orthorhombic Hf$_{0.5}$Zr$_{0.5}$O$_{2}$(100)/amorphous SiO$_{2}$ stack, Si atom (bonded to 1 H at 1.57 Å, 2 O at 1.61 to 1.67 Å and 1 Zr at 2.83 Å; bonded to the added H; 0.2 Å into the amorphous SiO2 from the interface) at an O vacancy with added H (charge -1; 0.3 Å into the amorphous SiO2 from the interface) in a stack / PBEsol ΔSCF on HSE06 geometries (remark: atoms' shifts narrowly missed their lab check; one small model of the interface; the alloy is an ordered stand-in; atoms move off their sites; the frozen core made Si's shifts 12% too large in test molecules) / core-level Si 2p binding-energy shift (relative to the mean line inside the amorphous SiO2 without the defect) -2.23 eV / initial-state part of the Si 2p shift (relative to the mean line inside the amorphous SiO2 without the defect) -1.06 eV / final-state (screening) part of the Si 2p shift (relative to the mean line inside the amorphous SiO2 without the defect) -1.17 eV